First-principles data

CsZrBO4 (P-62m), temperature: 300; Boltzmann equation in PET-MAD, on a structure that the potential relaxed and DFT didn't; coherence (tunnelling) conductivity normalised to total κ_L at room temperature (BTE, MLIP force constants) 11 %; relative weight of the four-phonon channel in the scattering of phonons that carry heat, from MLIP-based Boltzmann transport at room temperature 7 %; phonon mean free path at which the normalized cumulative κ_L reaches 0.5 (BTE with an MLFF, T = 300 K) 8.7 nm
LiTl2CoF6 (P-3m1), temperature: 300; Boltzmann equation in PET-MAD, on a structure that the potential relaxed and DFT didn't; coherence (tunnelling) conductivity normalised to total κ_L at room temperature (BTE, MLIP force constants) 27 %; relative weight of the four-phonon channel in the scattering of phonons that carry heat, from MLIP-based Boltzmann transport at room temperature 23 %; phonon mean free path at which the normalized cumulative κ_L reaches 0.5 (BTE with an MLFF, T = 300 K) 2.0 nm